DFT results

Nb₃Si₂ (P4/mbm, no. 127), Sb_Si defect, 1 in 12 by TM => near-Fermi-level density of states (DOS, window half-width ≈ 0.4 eV) 0.604 states/eV per atom
MgS₈Ti₄ (R-3m, no. 166), P_S defect (3-fold site), 1 in 32 by HSE03 => near-Fermi-level density of states (DOS, window half-width ≈ 0.4 eV) 0.344 states/eV per atom
AsIn₇Sb₆ (R3m, no. 160), neutral Va_Sb defect (site 5 of 6), 42-atom cell by HSE06 => near-Fermi-level density of states (DOS, window half-width ≈ 0.4 eV) 0.089 states/eV per atom
Ga₄ScTi₂ (I4/mmm, no. 139) by HSE06 => near-Fermi-level density of states (DOS, window half-width ≈ 0.4 eV) 0.537 states/eV per atom
W6AgRh17 (C2) by rev-vdW-DF2 => near-Fermi-level density of states (DOS, window half-width ≈ 0.4 eV) 0.710 states/eV per atom
ordered Hf₀.₇₅Ti₀.₂₅Au (Fmm2, no. 42) by PBEsol (remark: doubtful: two programs disagree under PBEsol) => near-Fermi-level density of states (DOS, window half-width ≈ 0.4 eV) 0.829 states/eV per atom, largest local magnetic moment (spin contribution) 1.114 Bohr magnetons, ΔE_mix vs. Pmma TiAu and Pmma HfAu -7.042 meV atom⁻¹
ScAgZn2 (Fm-3m), neutral Sc vacancy, 32-atom cell by PBEsol => near-Fermi-level density of states (DOS, window half-width ≈ 0.4 eV) 0.434 states/eV per atom
Al₈CuPtRh₂ (C222, no. 21), Pd_Cu defect, 1 in 4 by LDA => near-Fermi-level density of states (DOS, window half-width ≈ 0.4 eV) 0.410 states/eV per atom
Al₆CuTa (P4/mmm, no. 123), neutral Al_Ta defect, 32-atom cell by HSE12s => near-Fermi-level density of states (DOS, window half-width ≈ 0.4 eV) 0.381 states/eV per atom
AlGa₃La₂Y₂ (P-4m2, no. 115) by revTPSS => near-Fermi-level density of states (DOS, window half-width ≈ 0.4 eV) 0.524 states/eV per atom
CoGeNb (Pnma, no. 62) by HSE06 => near-Fermi-level density of states (DOS, window half-width ≈ 0.4 eV) 0.284 states/eV per atom
Nb7Rh (R-3m), neutral Rh-on-Nb antisite (site 1 of 3), 32-atom cell by r2SCAN => near-Fermi-level density of states (DOS, window half-width ≈ 0.4 eV) 0.853 states/eV per atom
Co₃CuNi₃ (P6₃/m, no. 176), neutral Va_Ni defect, 28-atom cell by r2SCAN => near-Fermi-level density of states (DOS, window half-width ≈ 0.4 eV) 0.910 states/eV per atom, spin polarization near the Fermi level -67.77 %, net spin magnetization integrated over the cell 30.94 Bohr magnetons, largest local magnetic moment (spin contribution) 2.046 Bohr magnetons
Pd7Au3Zn2 (Fmmm), Hg substituting for Zn, 1 in 6 by PBEsol => near-Fermi-level density of states (DOS, window half-width ≈ 0.4 eV) 0.737 states/eV per atom
FeRh2Al3 (P4/mmm) by WC => near-Fermi-level density of states (DOS, window half-width ≈ 0.4 eV) 0.553 states/eV per atom
Mg₃Pd (P6₃cm, no. 185), neutral Oᵢ defect, 24-atom cell by MS-B86bl => near-Fermi-level density of states (DOS, window half-width ≈ 0.4 eV) 0.382 states/eV per atom